Within r2SCAN molecular dynamics, the recoil ejection of Mg from the surface of pristine (100) facet of MgO (1.41 nm² slab at 0 K, Mg launched at 12.64 eV along the outward normal from 0.04 Å below the top atom, 5 bonds to substrate O, single run) is found to have an instantaneous restoring force experienced by Mg at time 62.32 fs of 1.36 eV/Å and an instantaneous restoring force experienced by Mg at time 86.32 fs of 0.34 eV/Å.